Simulation summary

Crystal, Symmetry, Method, Result
Sr3PtHfTiO9, "P2_1/c, No. 14", r²SCAN, mean atomic volume 12.6 A^3/atom
SrCa(O2)2, "C2/m, No. 12", HSE06, theoretical Eg (direct) 5.22 eV
YTa26C27, Fm-3m, r²SCAN, shear modulus 225 GPa; E 549 GPa
Mn3Co2, "R-3m, No. 166", OFR2, ΔEf 0.05 eV atom⁻¹